- MnNi2Al4 (R-3m): GGA-PBEsol density 5.054 g/cm^3, nearest-neighbor distance averaged over all atoms 2.433 Å, a 4.043 Å, c-axis lattice parameter 19.51 Å, average distance from the Ni site to its 11 nearest neighbors 2.559 Å